## strontium yttrium telluride SrY$_2$Te$_4$ in P2/m
PET-OMAD-S (machine-learned potential) results
G$_H$: 18.87 GPa
Young's modulus (Voigt–Reuss–Hill average): 47.05 GPa
Hill-averaged Poisson ratio: 0.247
polycrystalline longitudinal elastic wave velocity v$_l$: 3.284 km/s
S-wave velocity of the polycrystalline material: 1.905 km/s
θ$_D$ from elastic constants: 191.7 K

## cesium gold arsenide Cs$_2$AuAs in Cmcm
SevenNet-0 (machine-learned potential) results
G$_H$: 3.91 GPa
Young's modulus (Voigt–Reuss–Hill average): 10.59 GPa
Hill-averaged Poisson ratio: 0.356
polycrystalline longitudinal elastic wave velocity v$_l$: 1.749 km/s
S-wave velocity of the polycrystalline material: 0.828 km/s
θ$_D$ from elastic constants: 81.66 K

## zirconium chromium aluminum carbide ZrCr$_3$Al$_2$C$_2$ in P3m1
PET-OMat-S (machine-learned potential) results
G$_H$: 96.41 GPa
Young's modulus (Voigt–Reuss–Hill average): 233.8 GPa
C11: 241.5 GPa
C12: 53.40 GPa
C13: 94.56 GPa
C33: 260.9 GPa

## Ce2 S2 Te1 in P$\bar{3}$m1, with the lattice vectors of Lu$_2$S$_2$Te
GGA-PBEsol results
G$_H$: 26.30 GPa
Young's modulus (Voigt–Reuss–Hill average): 71.35 GPa
C11: 106.4 GPa
C12: 75.96 GPa
C13: 67.26 GPa
C33: 112.9 GPa

## Zr$_4$FeCu$_3$ intermetallic in P4/mmm
EAM (force field) results
G$_H$: 44.27 GPa
Young's modulus (Voigt–Reuss–Hill average): 118.0 GPa
C11: 143.8 GPa
C12: 104.7 GPa
C13: 104.1 GPa
C33: 148.1 GPa

## ordered Ba$_{0.8}$Ca$_{0.2}$O in I4/m, with the lattice vectors of Sr$_4$CaO$_5$
GGA-PBEsol results
G$_H$: 46.05 GPa
Young's modulus (Voigt–Reuss–Hill average): 122.1 GPa
C11: 257.2 GPa
C12: 107.2 GPa
C13: 56.16 GPa

## cesium scandium manganese iodide CsScMnI$_6$ in P312
PET-OMat-S (machine-learned potential) results
G$_H$: 4.46 GPa
Young's modulus (Voigt–Reuss–Hill average): 11.67 GPa
C11: 21.05 GPa
C12: 8.55 GPa
C13: 6.81 GPa
C33: 10.63 GPa

## Au1 F1 Se1 Sr1 in P4/nmm
GGA-PBEsol results
G$_H$: 27.26 GPa
Young's modulus (Voigt–Reuss–Hill average): 72.02 GPa
C11: 117.3 GPa
C12: 45.00 GPa
C13: 54.20 GPa

## RuPdCo intermetallic in P3m1
PET-OMat-S (machine-learned potential) results
G$_H$: 94.30 GPa
Young's modulus (Voigt–Reuss–Hill average): 243.6 GPa
C11: 344.5 GPa
C12: 136.5 GPa
C13: 111.2 GPa
C33: 346.0 GPa

## Al3 Cu2 Hf1 Ni1 Sc2 in Amm2
PET-OMat-S (machine-learned potential) results
G$_H$: 46.33 GPa
Young's modulus (Voigt–Reuss–Hill average): 121.4 GPa
Hill-averaged Poisson ratio: 0.311
polycrystalline longitudinal elastic wave velocity v$_l$: 5.278 km/s
S-wave velocity of the polycrystalline material: 2.767 km/s
θ$_D$ from elastic constants: 363.3 K

## NaBaZnBi intermetallic in F$\bar{4}$3m
MACE-MPA-0 (machine-learned potential) results
G$_H$: 7.68 GPa
Young's modulus (Voigt–Reuss–Hill average): 20.63 GPa
C11: 33.64 GPa
C12: 16.04 GPa
C44: 7.01 GPa
Hill-averaged Poisson ratio: 0.343

## ordered Na$_{0.5}$Li$_{0.5}$SnCl$_3$ in R3
r²SCAN results
G$_H$: 5.04 GPa
Young's modulus (Voigt–Reuss–Hill average): 13.09 GPa
C11: 21.36 GPa
C12: 13.19 GPa
C13: 5.57 GPa

## manganese cobalt aluminum oxide MnCoAl$_4$O$_8$ in F$\bar{4}$3m
GGA-PBEsol results
remark: not the ground state
G$_H$: 86.03 GPa
Young's modulus (Voigt–Reuss–Hill average): 225.7 GPa
C11: 274.4 GPa
C12: 162.6 GPa
C44: 114.9 GPa
highest spin magnetic moment among all atomic sites: 4.028 μ_B

## TiNb$_5$NiPt intermetallic in Pmm2
SevenNet-0 (machine-learned potential) results
G$_H$: 38.47 GPa
Young's modulus (Voigt–Reuss–Hill average): 107.8 GPa
Hill-averaged Poisson ratio: 0.402
polycrystalline longitudinal elastic wave velocity v$_l$: 5.012 km/s
S-wave velocity of the polycrystalline material: 2.031 km/s
θ$_D$ from elastic constants: 266.0 K

## ordered In$_{0.4}$Al$_{0.6}$P$_{0.8}$Sb$_{0.2}$ in Imm2, with the lattice vectors of In$_2$Al$_3$As$_4$Sb
r²SCAN results
G$_H$: 37.96 GPa
Young's modulus (Voigt–Reuss–Hill average): 90.56 GPa
Hill-averaged Poisson ratio: 0.193
polycrystalline longitudinal elastic wave velocity v$_l$: 5.328 km/s
S-wave velocity of the polycrystalline material: 3.286 km/s

## Ga1 Mg1 S1 Sc1 Se2 Te1 in P1
PET-MAD-S 1.6 (machine-learned potential) results
G$_H$: 13.93 GPa
Young's modulus (Voigt–Reuss–Hill average): 36.45 GPa
Hill-averaged Poisson ratio: 0.308
polycrystalline longitudinal elastic wave velocity v$_l$: 3.616 km/s
S-wave velocity of the polycrystalline material: 1.904 km/s
θ$_D$ from elastic constants: 208.3 K

## Cd5 Hg1 S2 Te4 in P3m1
GGA-PBEsol results
G$_H$: 13.77 GPa
Young's modulus (Voigt–Reuss–Hill average): 37.53 GPa
C11: 64.24 GPa
C12: 37.89 GPa
C13: 32.29 GPa
C33: 76.20 GPa

## Ca1 O6 P1 Pd1 in P312
GGA-PBEsol results
G$_H$: 62.21 GPa
Young's modulus (Voigt–Reuss–Hill average): 160.3 GPa
C11: 288.4 GPa
C12: 126.5 GPa
C13: 69.97 GPa
C33: 135.7 GPa

## Ag4 Au1 Bi2 Cu1 Te8 in I$\bar{4}$m2
PET-OMat-S (machine-learned potential) results
G$_H$: 8.86 GPa
Young's modulus (Voigt–Reuss–Hill average): 24.60 GPa
C11: 40.63 GPa
C12: 37.15 GPa
C13: 29.03 GPa
C33: 62.99 GPa

## strontium lead hydride SrPbH$_6$ in R$\bar{3}$
PET-MAD-S 1.6 (machine-learned potential) results
G$_H$: 10.36 GPa
Young's modulus (Voigt–Reuss–Hill average): 28.14 GPa
C11: 69.02 GPa
C12: 17.69 GPa
C13: 7.08 GPa
C33: 97.14 GPa

## ordered BiSbSe$_{1.5}$Te$_{1.5}$ in Pm
MACE-MPA-0 (machine-learned potential) results
G$_H$: 6.80 GPa
Young's modulus (Voigt–Reuss–Hill average): 18.45 GPa
Hill-averaged Poisson ratio: 0.357
polycrystalline longitudinal elastic wave velocity v$_l$: 2.155 km/s
S-wave velocity of the polycrystalline material: 1.016 km/s
θ$_D$ from elastic constants: 106.9 K

## Pd$_5$Pt intermetallic in P$\bar{6}$2m
EAM (force field) results
G$_H$: 56.30 GPa
Young's modulus (Voigt–Reuss–Hill average): 153.8 GPa
C11: 293.3 GPa
C12: 170.1 GPa
C13: 127.0 GPa
C33: 294.8 GPa

## manganese silicon nitride (MnSiN$_2$) in P6$_3$/mmc
SevenNet-l3i5 (machine-learned potential) results
remark: not the ground state; doubtful: it relaxed to a cell whose proportions differ from the given one's by over 8%
G$_H$: 56.31 GPa
Young's modulus (Voigt–Reuss–Hill average): 150.4 GPa
C11: 165.1 GPa
C12: 80.07 GPa
C13: 140.1 GPa
C33: 586.6 GPa

## chromium cobalt nickel nitride CrCo$_2$NiN in P4/mmm
SevenNet-l3i5 (machine-learned potential) results
G$_H$: 51.70 GPa
Young's modulus (Voigt–Reuss–Hill average): 142.4 GPa
C11: 293.2 GPa
C12: 167.4 GPa
C13: 135.4 GPa
C33: 285.0 GPa

## hafnium tungsten oxide HfWO$_4$ in P4/nmm
PET-OMat-S (machine-learned potential) results
G$_H$: 130.5 GPa
Young's modulus (Voigt–Reuss–Hill average): 333.4 GPa
Hill-averaged Poisson ratio: 0.277
polycrystalline longitudinal elastic wave velocity v$_l$: 6.228 km/s
S-wave velocity of the polycrystalline material: 3.458 km/s
θ$_D$ from elastic constants: 518.6 K

## Cr1 Ge1 O4 in P$\bar{4}$2$_1$m
MACE-MPA-0 (machine-learned potential) results
G$_H$: 96.86 GPa
Young's modulus (Voigt–Reuss–Hill average): 249.7 GPa
C11: 255.8 GPa
C12: 164.5 GPa
C13: 131.9 GPa
C33: 432.5 GPa

## ordered In$_{0.8}$Al$_{0.2}$P$_{0.6}$As$_{0.4}$ in Imm2
PET-OMAD-S (machine-learned potential) results
G$_H$: 29.37 GPa
Young's modulus (Voigt–Reuss–Hill average): 76.24 GPa
Hill-averaged Poisson ratio: 0.298
estimated Vickers hardness (empirical correlation): 4.435 GPa
polycrystalline longitudinal elastic wave velocity v$_l$: 4.620 km/s
S-wave velocity of the polycrystalline material: 2.479 km/s

## calcium indium tin oxide CaIn$_2$SnO$_6$ in R$\bar{3}$
GGA-PBEsol results
G$_H$: 54.06 GPa
Young's modulus (Voigt–Reuss–Hill average): 136.9 GPa
C11: 249.3 GPa
C12: 95.48 GPa
C13: 42.77 GPa

## tetragonal PrAg2Ga2 in No. 139
PET-OMat-S (machine-learned potential) results
G$_H$: 22.50 GPa
Young's modulus (Voigt–Reuss–Hill average): 61.30 GPa
C11: 92.35 GPa
C12: 60.80 GPa
C13: 67.48 GPa
C33: 92.18 GPa

## TiFe$_4$Al$_8$ intermetallic in I4/mmm, external pressure of 5 GPa
MACE-MPA-0 (machine-learned potential) results
G$_H$: 91.78 GPa
Young's modulus (Voigt–Reuss–Hill average): 229.5 GPa
C11: 303.6 GPa
C12: 46.04 GPa
C13: 86.07 GPa
C33: 343.2 GPa

## I1 Li1 O2 in Cmcm
LDA results
remark: doubtful: it relaxed to a cell whose proportions differ from the given one's by over 8%
G$_H$: 29.06 GPa
Young's modulus (Voigt–Reuss–Hill average): 74.65 GPa
Hill-averaged Poisson ratio: 0.284

## Br4 Cl2 Cs2 Ru1 in I4/mmm
SevenNet-0 (machine-learned potential) results
remark: doubtful: it relaxed to a cell whose proportions differ from the given one's by over 8%
G$_H$: 2.08 GPa
Young's modulus (Voigt–Reuss–Hill average): 5.76 GPa
C11: 11.00 GPa
C12: 5.55 GPa
C13: 7.59 GPa
C33: 12.07 GPa